## reaction Ir(MeCp)(cod)* → Ir(cod)* + (MeCp)* on Ir(111), cod: 1,5-cyclooctadiene
harmonic transition-state theory on rev-vdW-DF2 results
remark: this method missed its lab check on barriers; the saddle is mainly another motion than the bond's breaking
log₁₀ of the forward rate constant kf (s⁻¹) at 200 °C: 3.9
log₁₀ of the forward rate constant kf (s⁻¹) at 300 °C: 5.6
log₁₀ of the forward rate constant kf (s⁻¹) at 400 °C: 6.8
log10 of the backward rate constant in site⁻¹ s⁻¹ at 300 °C and unit coverages: -18.3
log10 of the reaction probability per incident gas molecule at 300 °C: -1.0

## the reaction cyclo[CCH(O)CH2CH2CHCH]* + O* → cyclo[CCH(O)CH2CHCHCH]* + OH* on Ru(10-11)
harmonic transition-state theory on rev-vdW-DF2 results
remark: this method missed its lab check on barriers
log10 of the forward reaction rate per site in s⁻¹ at unit coverages and 200 °C: -1.5
log10 of the forward reaction rate per site in s⁻¹ at unit coverages and 300 °C: 1.1
log10 of the forward reaction rate per site in s⁻¹ at unit coverages and 400 °C: 2.9
log10 of the backward rate constant in site⁻¹ s⁻¹ at 300 °C and unit coverages: 1.8